{"compound": "BeAlSiO3N", "space_group": "P2_1/m, no. 11", "method": "PBEsol", "volume per atom [Å^3/atom]": 10.0}
{"compound": "NaCaLa2Rh4O12", "space_group": "Pm, no. 6", "method": "r2SCAN", "mass per unit volume [g/cm3]": 6.66, "decomposition energy (negative if stable) [meV atom⁻¹]": 36, "energy of cohesion [eV/atom]": 5.29, "Fermi-level density of states [per eV per atom]": 0.27}
{"compound": "Ag6Ge6Sb5AsSe18", "space_group": "P1", "system": "(001) surface", "method": "r2SCAN", "remark": "may be polar", "E_surf [J/m²]": 0.26}
{"compound": "K6Cu5O6", "space_group": "Cmmm", "method": "r2SCAN+U", "remark": "the magnetic order is undecided", "magnetization M [μB per atom]": 0.06}
{"compound": "Cd2TiNbO6", "space_group": "R-3, no. 148", "system": "gap: HSE06, wavelength: 589, thickness: 500", "method": "r2SCAN with independent particles and HSE06's gap, at 589 nm", "n at 589 nm (for ħω < direct Eg)": 2.32, "birefringence Δn at 589 nm for a photon energy below the direct gap": 0.070}
{"compound": "Er2W3O12", "space_group": "Ia-3d, no. 230", "method": "PBE0", "E_f [eV/atom]": -2.68}
{"compound": "trifluorosulfonium tetrafluoroborate", "space_group": "P2_13, no. 198", "method": "r2SCAN+rVV10", "K0 [GPa]": 13}
{"compound": "Ca2Th4P5", "space_group": "P-3m1, no. 164", "method": "r2SCAN, from the optical spectrum", "Drude plasma energy ħω_p [eV]": 3.13}